First-principles data

r2SCAN+rVV10 shifted to the HSE06 gap run on C15H11Br2CuN2O (P-1) finished: refractive index at long wavelengths = 1.99, electronic permittivity = 3.96, refractive index at 589 nm = 2.68, birefringence at long wavelengths = 0.541, birefringence at 589 nm = 2.089, onset of direct absorption at 1 per μm = 1.50 eV
r2SCAN+U shifted to the HSE06 gap run on CaPbCoF6 (P-31c) finished: refractive index at long wavelengths = 1.57, electronic permittivity = 2.48, refractive index at 589 nm = 1.59, birefringence at long wavelengths = 0.015, birefringence at 589 nm = 0.015, Abbe number = 48